Calculated properties

DFT-r2SCAN gives ZrCoSi (space group Imm2, orthorhombic) a compression modulus of 161 GPa.
DFT-r2SCAN gives a carbon interstitial in YZrN2 (space group R-3m, rhombohedral) (remark: with one N atom pushed out of its site) a binding energy (BE) of one additional C atom of -3.55 eV and a relaxation volume of one C interstitial of 12.8 Å^3.
r²SCAN+rVV10 predicts that CaCo2Si3 (space group Cmcm, orthorhombic) has a shear modulus G of 79 GPa and a modulus of elasticity in tension of 201 GPa.
DFT-r2SCAN predicts that HfTiZnN (space group P63mc) has a shear modulus G of 96 GPa and a modulus of elasticity in tension of 238 GPa.
DFT-r2SCAN predicts that LuRhO3 (space group Pnma, orthorhombic) has a net magnetization of 0.0 Bohr magnetons per atom.
DFT-r2SCAN predicts that Mg2InTaO6 (space group R3, rhombohedral) has a shear modulus G of 86 GPa and a modulus of elasticity in tension of 222 GPa.
DFT-HSE06 gives ordered BiTe0.5S2.5 (space group Cmcm, orthorhombic) a calculated smallest direct band-gap energy E_g,dir of 0.78 eV.
In the lab, SnSe2 (P-3m1) shows a band gap of 1.03 eV (n-type). DD-r²SCANH with spin-orbit coupling gives 1T-SnSe2 a calculated VBM–CBM gap of 1.4 eV.
DFT-r2SCAN gives Pt3V(SO4)4 (space group P-1, triclinic) an E_form of -1.1 eV per atom.
DFT-r2SCAN predicts that LaAsTe (space group Pnma, orthorhombic) (temperature: 300) has a lattice contribution to the c-axis thermal conductivity at 300 K from Boltzmann transport theory at the r2SCAN level of 2.82 W/m·K.
DFT-r2SCAN gives the Zr3Ru4In (11-20) surface (space group R-3m, rhombohedral) (remark: on (11−20), next to Ru and Zr) a r2SCAN energy of H2O fragments coadsorbed on neighboring sites of -1.84 eV.
DFT-r2SCAN gives the Li2CuGa2 (01-18) surface (space group R-3m, rhombohedral) a γ_surf of 0.7 J m⁻².
DFT-r2SCAN predicts that the (0001) surface of Sc2AgZn16 (space group R3m) has a γ_surf of 1.1 J m⁻².
DFT-r2SCAN gives a single titanium impurity atom in MoPt3Si4 (space group Pnma, orthorhombic) an E_sol(Ti_Mo) of -1.24 eV, an enthalpy of solution of Ti substituting for Mo at the solubility limit of 0.58 eV and a change in supercell volume on replacing one molybdenum atom with titanium of 1.0 Å^3.
DFT-r2SCAN predicts that Lu4InN3 (space group P63/mmc, hexagonal) has a compression modulus of 133 GPa.
DFT-r2SCAN gives Hf3SnC (space group Cmcm, orthorhombic) a shear modulus G of 83 GPa and a modulus of elasticity in tension of 208 GPa.